SiC in P63mc, O on C's site at the C core of the Frank partial of vacancy type, 4H polytype, Burgers vector 1/4[0001], line along ⟨11-20⟩, fault plane (0001), lowest core structure found, one defect per 12.3 Å of line; r²SCAN; dNN(O) at the dislocation core, q = +1: 1.73 angstrom; Löwdin charge on O at the dislocation core in charge state +1: -0.72 e; m_Hirshfeld(O) at the dislocation core, q = +1: 0.03 μ_B; distance r from the core center, most stable site, charge state +1: 2.2 angstrom; excess Voronoi volume, in the undecorated dislocation core, of the lowest-energy site for defect charge +1: -8.8 %
cubic zinc monosulfide in F-43m, cubic, O_S at the Zn core of the 30° Shockley partial dislocation, Burgers vector 1/6⟨112⟩, line along ⟨110⟩, glide plane (111), core structure: glide set, unreconstructed, one defect per 15.2 Å of line; r²SCAN; dNN(O) at the dislocation core, q = 0: 1.93 angstrom; Löwdin charge on O at the dislocation core in charge state 0: -1.25 e; distance r from the core center, most stable site, charge state 0: 2.4 angstrom; excess Voronoi volume, in the undecorated dislocation core, of the lowest-energy site for defect charge 0: -1.8 %